Computed values

| crystal | space group | functional | bulk modulus K [GPa] |
|---|---|---|---|
| SrCa₄S₅ | R3̄m | PET-OMAD-S (machine-learned potential) | 59 |